1. a-Ga-Zn-O (cation ratio Ga:Zn = 2:1), O atom (bonded to 2 Ga; 1.44 Å from the defect) at interstitial H (charge +1; as a hydroxyl; nearest metals Ga at 2.2 Å, Ga at 2.4 Å, Ga at 2.6 Å, Ga at 3.1 Å and Zn at 3.3 Å): r²SCAN (remark: such values missed their lab check; a learned potential made the glass) ¹⁷O quadrupolar coupling constant C_Q 5.34 MHz, EFG asymmetry parameter η 0.76